DFT results

Calculations on the (001) facet of PbO (P4/ncc, No. 130) with HSE06, as a correction to r2SCAN+rVV10 yield a HSE06-calculated ionization energy (IE) of 4.48 eV and an E_vac − E_CBM (HSE06, most stable face) of 1.77 eV.

Calculations on the (100) facet of Cs2MgGeTe2Se2 (C2, No. 5) with HSE06, as a correction to r2SCAN+rVV10 (remark: a learned potential puts a cut that couldn't be used 0.07 J/m² lower) yield a HSE06-calculated ionization energy (IE) of 5.26 eV and an E_vac − E_CBM (HSE06, most stable face) of 2.76 eV.

With HSE06, as a correction to r2SCAN+rVV10, we obtain for the (001) facet of Rb2CaSnO4 (Pbcm, No. 57) a HSE06-calculated ionization energy (IE) of 2.03 eV and an EA (HSE06) of -2.29 eV.

Calculations on the (001) surface of CaYNiTaO6 (P21) (against: GaAs) with HSE06, as a correction to r2SCAN+U (remark: from the mean of two faces 1.5 eV apart; about 1.6 eV more on a face of like energy) yield a HSE06-calculated ionization energy (IE) of 6.08 eV and an EA (HSE06) of 0.90 eV.

Calculations on the (10-10) facet of NaTlF4 (P6_3mc, No. 186) (against: Si) with HSE06, as a correction to r2SCAN+rVV10 yield a HSE06-calculated ionization energy (IE) of 10.42 eV and an EA (HSE06) of 5.98 eV.

With HSE06, as a correction to r2SCAN+rVV10, we obtain for the (100) facet of K3GaAs2 (Ibam, No. 72) a HSE06-calculated ionization energy (IE) of 2.64 eV and an EA (HSE06) of 1.15 eV.

With HSE06, as a correction to r2SCAN+rVV10, we obtain for the (310) facet of ordered Mg0.8Cd0.2S (I4/m, No. 87) (atoms: as cut, against: water) a HSE06-calculated ionization energy (IE) of 5.19 eV and an EA (HSE06) of 2.10 eV.

Calculations on the (001) surface of CdCl2·H2O (C2/m) with HSE06, as a correction to r2SCAN+rVV10 (remark: about 1.2 eV less on a face of like energy) yield a HSE06-calculated ionization energy (IE) of 8.85 eV and an E_vac − E_CBM (HSE06, most stable face) of 7.32 eV.

Calculations on the (10-12) surface of PbGe5O12 (P-31m) with HSE06, as a correction to r2SCAN (remark: about 0.3 eV less on a face of like energy) yield a HSE06-calculated ionization energy (IE) of 9.15 eV and an EA (HSE06) of 7.04 eV.

With HSE06, as a correction to r2SCAN+rVV10, we obtain for the (0001) facet of Dy6H8O3Cl4 (P3m1, No. 156) (against: GaAs) (remark: from the mean of two unlike faces; 4f levels left out) a HSE06-calculated ionization energy (IE) of 6.03 eV and an EA (HSE06) of 4.05 eV.

Calculations on the (0001) facet of CsLaO2 (P6_3/mmc, No. 194) with HSE06, as a correction to r2SCAN+rVV10 yield a HSE06-calculated ionization energy (IE) of 2.75 eV and an EA (HSE06) of -1.53 eV.

With HSE06, as a correction to r2SCAN+rVV10, we obtain for the (001) surface of KH11C6O2 (P-1) a HSE06-calculated ionization energy (IE) of 6.48 eV and an E_vac − E_CBM (HSE06, most stable face) of -0.05 eV.